PET-OMat-S (machine-learned potential) predicts that SrNi3 (R-3m) has a shear modulus (VRH average) of 35.50 GPa, an E$_{VRH}$ of 91.73 GPa, a C$_{11}$ of 188.2 GPa, a C$_{12}$ of 62.72 GPa, a C$_{13}$ of 21.73 GPa and a C$_{33}$ of 109.6 GPa. MACE-MPA-0 (machine-learned potential) gives Ru2Ge (Pnma) a shear modulus (VRH average) of 92.95 GPa, an E$_{VRH}$ of 250.9 GPa, a highest Γ-point phonon frequency of the simulation cell of 253.6 cm-1, a VRH Poisson's ratio of 0.350, a polycrystalline longitudinal sound velocity of 6.097 km s⁻¹ and a polycrystalline transverse sound velocity of 2.931 km s⁻¹. MACE-MPA-0 (machine-learned potential) predicts that Hf$_2$CoPt (#11) has a shear modulus (VRH average) of 46.32 GPa, an E$_{VRH}$ of 127.1 GPa, a highest Γ-point phonon frequency of the simulation cell of 180.4 cm-1, a VRH Poisson's ratio of 0.372, a polycrystalline longitudinal sound velocity of 3.948 km s⁻¹ and a polycrystalline transverse sound velocity of 1.784 km s⁻¹. MACE-MPA-0 (machine-learned potential) predicts that Ag$_2$Cd$_2$InGa (#6) has a shear modulus (VRH average) of 6.85 GPa, an E$_{VRH}$ of 19.67 GPa, a highest Γ-point phonon frequency of the simulation cell of 126.0 cm-1, a VRH Poisson's ratio of 0.435, a polycrystalline longitudinal sound velocity of 2.665 km s⁻¹ and a polycrystalline transverse sound velocity of 0.904 km s⁻¹.